Calculated properties

formula & symmetry & functional & D(E$_{F}$) [per eV per atom] \\
\hline
Zn$_{4}$AgBa$_{2}$Si$_{3}$ & P$\bar{4}$m2 & r2SCAN & 0.32 \\
Zn$_{12}$Ni$_{5}$Ba$_{2}$ & R$\bar{3}$m & r2SCAN & 0.51 \\
V$_{8}$ZrHf$_{3}$ & P3m1 & r2SCAN & 1.30 \\
Zn$_{2}$Y$_{3}$Si$_{4}$ & C2/m & r2SCAN & 0.26 \\
Sn$_{6}$PdSr$_{2}$ & P$\bar{3}$m1 & r2SCAN & 0.37 \\
Ni2InSi & P63/mmc & r2SCAN & 0.26 \\
RuTiRhSe$_{4}$ & Cm & r2SCAN & 0.56 \\
OsEu$_{3}$O$_{7}$ & Cmcm & r2SCAN & 0.67 \\